Simulation summary

| formula | symmetry | theory | result | experimental value |
|---|---|---|---|---|
| Au2B2Se3S | C2 | r²SCAN | band center ε_3p − E_VBM of occupied S states -4.92 eV | - |
| Al2Pt4Pd3 | C2/m | r²SCAN | imaginary part of the dielectric constant due to interband transitions at 3 eV 13; imaginary part of the dielectric constant due to interband transitions at 5 eV 5.1 | - |
| Ga2RaI8 | C2/m | r²SCAN+rVV10 | volume per atom 44.0 Å³ per atom | - |
| ZnCs4P2 | R-3m | r²SCAN+rVV10 | Zn–P nearest-neighbor distance 2.19 angstrom; Cs–P nearest-neighbor distance 3.50 angstrom | - |
| rhombohedral Gd2Fe17 | R-3m | r²SCAN | net magnetization 1.52 μB/atom | saturation moment per atom 1.21 μB (Th2Zn17 type, 4.2 K) |
| In2BiRbBr6 | R3 | r²SCAN shifted to the HSE06 gap+SOC | calculated absorption onset energy minus bandgap 0.04 eV; direct absorption onset at α = 10 μm⁻¹ 3.28 eV; direct absorption coefficient at 589 nm 0.00 per μm; η_max of an ideal 0.5 μm thick solar cell (direct transitions only) 12.7 % | - |
| Ni8ZnP2 | P-1 | r²SCAN | volume-specific absorption cross-section σ_abs/V of a small sphere in H₂O (400–700 nm) 19 μm²/μm³; volume-specific absorption cross-section σ_abs/V of a small sphere in H₂O (700–1350 nm) 5.0 μm²/μm³ | - |
| Cu2LiSi | Fm-3m | r²SCAN | real part of the dielectric constant at a wavelength of 633 nm -3.1; imaginary part of the dielectric function at 633 nm 1.8 | - |
| C10H12N2O4S | P-1 | r²SCAN+rVV10 | volume per atom 9.3 Å³ per atom | - |
| AuPd3Sr2As4 | P-4m2 | r²SCAN | average Bader charge of Sr 1.44 e; average Bader charge of Pd -0.38 e; average Bader charge of Au -0.45 e; average Bader charge of As -0.32 e | - |
| PbRbBr3 | Pnma | r²SCAN+rVV10 | calculated Eg (direct) 3.27 eV; calculated band gap with SOC 2.65 eV | - |
| TlAg2PdF8 | Cmmm | r²SCAN | hole effective mass along the b axis 1.2 m_0; mh* (∥ a) 10 m_0; mh* along c 38 m_0 | - |
| C7H8BrCuNO | P-1 | r²SCAN+rVV10 | H–C nearest-neighbor distance 1.08 angstrom; N–C nearest-neighbor distance 1.34 angstrom; C–O nearest-neighbor distance 1.41 angstrom; Cu–O nearest-neighbor distance 1.91 angstrom; Cu–Br nearest-neighbor distance 2.37 angstrom | - |
| Ca2(Se2O5)(SeO3) | P-1 | r²SCAN shifted to the HSE06 gap | direct absorption onset at α = 1 μm⁻¹ 5.04 eV; calculated absorption onset energy minus bandgap 0.11 eV; direct absorption onset at α = 10 μm⁻¹ 5.10 eV; direct absorption coefficient at 589 nm 0.00 per μm; η_max of an ideal 0.5 μm thick solar cell (direct transitions only) 0.0 % | - |
| GaLiK2Sb2 | Ibam | r²SCAN+rVV10 shifted to the HSE06 gap | long-wavelength limit of the optical refractive index n∞ 2.91; electronic contribution to the dielectric constant 8.46; index of refraction at 589 nm 3.57; long-wavelength refractive-index anisotropy 0.313; birefringence Δn at 589 nm 0.717; direct absorption onset at α = 1 μm⁻¹ 1.56 eV | - |
| V4MgO10 | P-1 | r²SCAN+U | number of electrons in occupied 3d states per V atom 2.9; band center ε_3d − E_VBM of occupied V states -4.17 eV; number of electrons in occupied 2p states per O atom 4.8; band center ε_2p − E_VBM of occupied O states -3.66 eV | - |